Formula; Space group; Theory; Modulus of rigidity [GPa]; Elastic modulus [GPa]
Sc₄Ir₈GaAl₂Sn; P4/mmm; PBEsol; 97; 253
α-Zn₃(PO₄)₂; -; PBEsol; 23; 58
chalcopyrite ZnGeN₂; -; r2SCAN+rVV10; 103; 261
VIrSi; F4̄3m; r2SCAN; 89; 234
Ba2TiO4; Fmm2; r2SCAN; 47; 122
Tl₂PbVO₄; Pnma; r2SCAN+U; 14; 31
K4Pr2Se3S4; P2; r2SCAN+rVV10; 20; 50
ZrNb₂; P3̄m1; r2SCAN+rVV10; 23; 67
AcPdGe₃; I4mm; PBEsol; 46; 119
α-Y₂TiO₅; -; r2SCAN; 72; 185
VSe; P6₃/mmc; r2SCAN; 52; 128
Bi₂₅FeO₃₉; P1; r2SCAN+U; 31; 77
NaTaSi₂N₄; P6₃/mmc; r2SCAN; 109; 267
La₄BiO₄I; C2/m; r2SCAN; 33; 84
DyFeB₄; P4/mmm; r2SCAN; 140; 340
GaCl₂F; Immm; r2SCAN+rVV10; 25; 60
Y₆FeSb₂; P6̄2m; r2SCAN; 32; 81
CdZn₂O₃; Cc; r2SCAN; 30; 84
CaNiPb₃; Pm3̄m; r2SCAN; 7; 21
Li3NiIr5Zn; Cm; PBEsol; 80; 210
LiGa₂SnSb; R3m; r2SCAN+rVV10; 36; 87
Cu₃Zn; I4/mmm; r2SCAN; 50; 134
wurtzite-derived ZnSiN₂; -; r2SCAN; 127; 318
Ba₃Nb₄O₁₂; Im3̄m; r2SCAN; 115; 287